Calculated properties

Y2V2O7 (Fd-3m), Mo substituting for Y, 1 in 8 / r²SCAN / substitution energy 6.31 eV
Li2MgCl4 (Cmmm), zinc at the magnesium position, 1 in 4 / GGA-PBEsol / substitution energy 2.35 eV
Mg3Y3CuSi2 (P-62m), hafnium at the yttrium position, 1 in 9 / HSE / substitution energy 1.17 eV
Sc2NbSi2 (P4/mbm), tungsten at the scandium position, 1 in 12 / HSE / substitution energy 1.01 eV
PtN2 (Pa-3), nickel at the platinum position, 1 in 16 / PET-OMat-S (machine-learned potential) / substitution energy 0.07 eV
TiIrGe (P-6m2), Ga substituting for Ge, 1 in 12 / PET-OMat-S (machine-learned potential) / substitution energy 0.18 eV
BaCa3Al8 (Cm), Zn substituting for Al (site 2 of 4), 1 in 24 / r²SCAN / substitution energy 0.18 eV
Ba2GeAs2 (P2_1/c), sulfur at the arsenic position (site 2 of 2), 1 in 16 / HSE (remark: doubtful: it includes the strain energy of another functional's geometry) / substitution energy -0.54 eV